First-principles data

crystal & space group & system & method & result \\
\hline
Ag$_2$CdSnTe$_4$ & I-42m & - & TASK & calculated largest E$_g$ near the Fermi energy 0.502 eV; calculated HOMO-LUMO gap 0.502 eV \\
Rb$_2$BaCd$_2$Se$_3$S & Cm & - & DFT-PBEsol & conduction-band effective mass 0.23 m₀ \\
TaW$_2$Mo$_4$ & Cm & - & PET-OMAD-S (machine-learned potential) & volume per atom 16 Å3/atom \\
(001) NiCu$_2$Sn$_4$ surface & C2/m & 10.3 Å thick layer & HSE12 & density of states within about 0.2 eV of the Fermi energy 0.275 states/eV per atom \\